| Crystal | Symmetry | Case | Method | Remark | Formation energy [eV] |
|---|---|---|---|---|---|
| CaMg2La | Fm-3m | neutral Mg-on-Ca antisite, 32-atom cell, from the pure elements | PBEsol | - | 0.14 |
| Sr2Au6AgZn | C2/m | neutral Au vacancy (site 2 of 2), 30-atom cell, from the pure elements | r2SCAN | - | 1.00 |
| SnSi5C6 | P-4m2 | neutral C vacancy (site 2 of 3), 48-atom cell, from the pure elements | PET-OMat-S (machine-learned potential) | - | 3.42 |
| NaYP2S6 | P-1 | neutral P vacancy (site 1 of 2), 40-atom cell, from the pure elements | HSE06 | - | 3.38 |
| ScPtNiSn | F4̄3m | neutral Sn antisite on the Pt site (SnPt), 32-atom supercell, referenced to the pure elements | MACE-MPA-0 (machine-learned potential) | - | 2.68 |
| KAgZrF6 | P312 | neutral He interstitial, 27-atom cell, from the pure elements | LAK | doubtful: it includes the strain energy of another functional's geometry | -0.01 |
| Ba₂Mg₁₇ | R3̄m | neutral vacant Mg site (VMg) (12-fold site), supercell size: 38 atoms, chemical potential limit: Ba-rich | r2SCAN+SOC | doubtful: it includes the strain energy of another functional's geometry | 1.02 |
| Fe15Pd | Pm-3m | neutral Fe vacancy (site 1 of 4), 32-atom cell, Fe-rich | r2SCAN | - | 1.95 |
| La2Zn2In | P4/mbm | neutral In vacancy, 30-atom cell, from the pure elements | PET-OMat-S (machine-learned potential) | - | 1.87 |
| Ti₃NbPt₁₂ | P4/mmm | neutral vacant Ti site (VTi) (site 1 of 2), 32-atom supercell, referenced to the pure elements | r2SCAN | - | 2.67 |
| Zr5N5O2 | C2/m | neutral N interstitial, 36-atom cell, from the pure elements | optPBE-vdW | doubtful: it includes the strain energy of another functional's geometry | 2.36 |
| NaBaHgBi | F4̄3m | neutral Na antisite on the Ba site (NaBa), 32-atom supercell, referenced to the pure elements | AM05 | doubtful: it includes the strain energy of another functional's geometry | 1.96 |